First-principles data

clean TiN(100) surface, dicarbonyl(cyclopentadienyl)(ethyl)ruthenium adsorbed on a full inhibitor layer of bis(dimethylamino)dimethylsilane (bound by SiMe2(NMe2)2 → SiC4H12N* + C2H6N*; 1.1 per nm²), 1.78 nm² cell
functional: r2SCAN+rVV10
remark: its electronic state is in doubt
shortest distance from the molecule's O to the surface's Ti: 2.32 Å
height of the precursor's Ru relative to the undisturbed layer's topmost non-H atom: 2.0 Å
net Bader charge of the adsorbed molecule: -0.08 e